An ordered monolayer of the carboxylic acid C12H22O2 (R-COOH → RCOO* + ½ H2, R = undec-10-enyl) on pristine Rh(111) (4.6 molecules per nm², 2 per cell) was studied in rev-vdW-DF2 (remark: this kind of calculation missed its lab check; such tilts were far too large), where its mean polar angle of the tail axes w.r.t. the surface normal equals 39.5 degrees.
Within rev-vdW-DF2, an ordered monolayer of the phosphonic acid C11H23O3P (R-PO(OH)2 → RPO3H* + H*, R = undec-10-enyl, H* on a surface anion) on adsorbate-free rutile-type TiO2(110) (5.23 molecules per nm², 2 per cell) (remark: this kind of calculation missed its lab check; sensitive to the slab's thickness; such tilts were far too large; not every molecule is bonded to the surface; protons moved, so the layer isn't quite the equation's product) is found to have a mean polar angle of the tail axes w.r.t. the surface normal of 23.5 degrees.
An ordered monolayer of the sulfonic acid C6H6O3S (R-SO3H → RSO3* + H*, R = phenyl, H* on a surface anion) on bare tetragonal SrTiO3(001), SrO-ended (4.95 molecules per nm², 3 per cell) was studied in rev-vdW-DF2 (remark: this kind of calculation missed its lab check; such tilts were far too large; includes a rearrangement of the surface), where its mean polar angle of the tail axes w.r.t. the surface normal equals 15.7 degrees.
Within rev-vdW-DF2, an ordered monolayer of the alcohol C12H26O (R-OH → RO* + H*, R = dodecyl, H* on a surface anion) on adsorbate-free rutile-type SnO2(110) (3.11 molecules per nm², 2 per cell) (remark: this kind of calculation missed its lab check; sensitive to the slab's thickness; such tilts were far too large) is found to have a mean polar angle of the tail axes w.r.t. the surface normal of 58 degrees.
An ordered monolayer of the alcohol C12H26O (R-OH → RO* + H*, R = dodecyl, H* on a surface anion) on bare AlN(10-10) (2.59 molecules per nm², 2 per cell) was studied in rev-vdW-DF2 (remark: this kind of calculation missed its lab check; such tilts were far too large), where its mean polar angle of the tail axes w.r.t. the surface normal equals 63.5 degrees.
Within rev-vdW-DF2, an ordered monolayer of the thiol C10H5F17S (R-SH → RS* + H*, R = 1H,1H,2H,2H-perfluorodecyl, H* on a surface anion) on clean hexagonal La2O3(0001) slab (3.74 molecules per nm², 2 per cell) (remark: this kind of calculation missed its lab check; such tilts were far too large; includes a rearrangement of the surface) is found to have a mean polar angle of the tail axes w.r.t. the surface normal of 28 degrees.
Within rev-vdW-DF2, an ordered monolayer of the silanetriol C12H25F3O3Si (O-H* + R-Si(OH)3 → O-Si(OH)2R* + H2O, R = 12,12,12-trifluorododecyl) on (0001) face of 4H-SiC fully covered with OH, one on each surface Si atom (4.88 molecules per nm², 2 per cell) (remark: this kind of calculation missed its lab check; on the hexagonally stacked one of this polytype's two terraces; such tilts were far too large; the silanes aren't cross-linked) is found to have a mean polar angle of the tail axes w.r.t. the surface normal of 26.5 degrees.
An ordered monolayer of the alkyne C10H18 (R-C≡CH → RCC* + ½ H2, R = octyl) on bare Al(111) (4.15 molecules per nm², 2 per cell) was studied in rev-vdW-DF2 (remark: this kind of calculation missed its lab check; such tilts were far too large), where its mean polar angle of the tail axes w.r.t. the surface normal equals 47 degrees.